Calculations on a W-site Mn next to a Se-site O in an unsupported 2H-WSe₂ monolayer with DFT-HSE06 (remark: such sites, shapes and spins missed their lab check) yield a nearest-neighbor O–W distance in charge state 0 of 1.99 Å, a net atomic charge of O from Bader analysis, charge state 0 of -1.17 e, a nearest-neighbor Mn–O distance in charge state -1 of 2.22 Å, a net atomic charge of Mn from Bader analysis, charge state -1 of 1.13 e, a nearest-neighbor O–W distance in charge state -1 of 1.99 Å and a net atomic charge of O from Bader analysis, charge state -1 of -1.18 e.